First-principles data

[WC] Sr2Pt4Si3 [I-4m2], (100) surface, 8.3 Å film (remark: doubtful: it includes the strain energy of another functional's geometry): surface energy = 1.30 J m-2
[hybrid DFT (HSE06)] double perovskite TiZnLa₂O₆, hafnium incorporated on the lanthanum sublattice (HfLa), on 1 of 8 sublattice sites: lattice parameter a = 5.511 angstrom, b-axis length = 5.639 angstrom, cell length c = 9.596 angstrom, average distance from the dopant site to its 8 nearest neighbors = 2.348 angstrom, relative variation of the volume per atom = -0.809 %
[HSEsol] HfZrTi2S4Se4 [C2/m]: conduction-band effective mass = 0.45 m₀
[DFT (r2SCAN)] VPd5 [Cmmm], (100) surface, 3.8 Å film: mean nearest-neighbour distance = 2.511 angstrom, extent of the slab's atomic coordinates along the surface normal = 2.802 angstrom, minimum distance between any two atoms = 2.442 angstrom
[hybrid DFT (HSE06)] Zn₂MgP₂ [P3̄m1], (112̄0) surface, 5.9 Å thick: calculated minimum vertical band gap = 1.325 eV
[DFT (r2SCAN)] IrY₂Si₂, film with its surfaces parallel to the (100) planes, thickness t ≈ 13 Å (ordered-cell indices), Lu substitution at the outermost Y sites: work function φ = 3.64 eV
[MGGAC] Nb₂Hf₂S₅Te₃ [Pm], bismuth incorporated on the tellurium sublattice (BiTe) (site 3 of 3), on 1 of 6 sublattice sites (remark: doubtful: the average over energy may be far from the value at the Fermi level itself, and can even change the other way): electronic DOS in a window of about ±0.4 eV centered on the Fermi energy = 0.463 states/eV per atom
[DFT (r2SCAN)] Pd₄Sr₂As₃Sb [P4̄m2], neutral antimony on the palladium site (SbPd) (site 1 of 3), 30 atoms per supercell: electronic DOS in a window of about ±0.4 eV centered on the Fermi energy = 0.420 states/eV per atom
[DFT (PBEsol)] Pt₂Ru [I4/mmm]: electronic DOS in a window of about ±0.4 eV centered on the Fermi energy = 1.328 states/eV per atom
[PBEsol+D3(BJ)] HgLi₂Br₄ [P4̄2m], antimony incorporated on the mercury sublattice (SbHg), on 1 of 4 sublattice sites: total magnetization of the cell = 1 μ_B, highest spin magnetic moment among all atomic sites = 0.650 μ_B
[DFT (r2SCAN)] CuLaSrTe₃ [P2₁/m], (0 1 0) surface, 4.4 Å thick: ionization energy = 5.10 eV
[DFT (r2SCAN)] RhLaBa₂O₆ [Fm3̄m]: calculated VBM–CBM gap = 0.00 eV
[DFT (r2SCAN)] WNbO₅ [C2/c]: formation energy from the elements = -2.47 eV per atom
[DFT (PBEsol)] Sn₃GaMg₄Ba₂ [P4̄m2], neutral magnesium vacancy (VMg) (site 2 of 3), 30 atoms per supercell: electronic DOS in a window of about ±0.4 eV centered on the Fermi energy = 0.454 states/eV per atom
[DFT (PBEsol)] W₄ZnMg₃N₈ [C2/m]: conduction-band effective mass = 0.70 m₀
[hybrid DFT (HSE06)] Pd₂Ni₂Pt₄Mg [Imm2]: magnetic moment per atom = 0.39 μ_B/atom
[SevenNet-0 (machine-learned potential)] Ag₂Ba₂SeTeF₂ [P4mm], bismuth incorporated on the selenium sublattice (BiSe), on 1 of 4 sublattice sites: energy of substitution = 1.71 eV
[DFT (r2SCAN)] MgNa₄Si₂Se₆ [C2], antimony incorporated on the silicon sublattice (SbSi), on 1 of 4 sublattice sites (remark: doubtful): energy of substitution = 2.19 eV
[DFT (PBEsol)] MgSb₂F₈, neutral antimony vacancy (VSb) in a sheet, 33 atoms per supercell: total magnetization of the cell = 1 μ_B, highest spin magnetic moment among all atomic sites = 0.387 μ_B
[PET-OMAD-S+D3(BJ) (machine-learned potential)] SrLi₄As₂ [R3̄m]: bulk modulus K = 43 GPa
[vdW-DF3-opt1] TlNaK₂I₄ [P2/m]: calculated largest energy gap near the Fermi level = 3.252 eV, calculated HOMO-LUMO gap = 3.252 eV
[optB88-vdW] Ti3GaO6 [R3] (remark: doubtful: it includes the strain energy of another functional's geometry): enthalpy of mixing ΔH_mix from the R3̄c end members Ga₂O₃ and Ti₂O₃ = 69.78 meV/atom
[DFT (PBEsol)] L12 Cu₃Pd [Pm3̄m], niobium incorporated on the copper sublattice (NbCu), on 1 of 24 sublattice sites: energy of substitution = -0.19 eV
[hybrid DFT (HSE06)] D022 Pd₃Nb [I4/mmm], scandium incorporated on the palladium sublattice (ScPd) (site 1 of 2), on 1 of 27 sublattice sites: energy of substitution = 0.59 eV
[DFT (r2SCAN)] Al₃Ru₆Nb₂Ti [C2/m], gallium incorporated on the aluminum sublattice (GaAl) (site 2 of 2), on 1 of 6 sublattice sites: lattice parameter a = 7.493 angstrom, b-axis length = 12.99 angstrom, cell length c = 4.329 angstrom, average distance from the dopant site to its 8 nearest neighbors = 2.661 angstrom, relative variation of the volume per atom = 0.045 %
[hybrid DFT (HSE06)] InCu₁₀La [Pmmm], neutral copper vacancy (VCu) (site 5 of 5), 24-atom cell, chemical potentials of the pure elements (remark: doubtful: it includes the strain energy of another functional's geometry): defect formation enthalpy ΔHf = 0.89 eV
[DFT (PBEsol)] ZnHg₂Cd₃Se₆ [Pm], antimony incorporated on the selenium sublattice (SbSe) (site 5 of 6), on 1 of 12 sublattice sites (remark: doubtful: the moment doesn't fit the electron count, so bands are partly filled on this k-mesh): total magnetization of the cell = 0.627 μ_B, highest spin magnetic moment among all atomic sites = 0.146 μ_B
[r²SCAN+SOC] Zr3N2 [Immm]: formation energy from the elements = -1.61 eV per atom
[hybrid DFT (HSE06)] AgAuHf [P4/nmm], (1 0 0) surface, 5.1 Å thick: work function φ = 3.85 eV
[MACE-MPA-0 (machine-learned potential)] RuNb₃Ta [Cm]: volume per atom = 17.2 Å^3/atom
[BEEF-vdW] MgZn4O5 [R3m]: formation energy from the elements = -1.74 eV per atom
[PET-OMat-S (machine-learned potential)] Nb4MoCN4 [P3m1], neutral C vacancy, 40-atom cell, from the pure elements: defect formation enthalpy ΔHf = 2.28 eV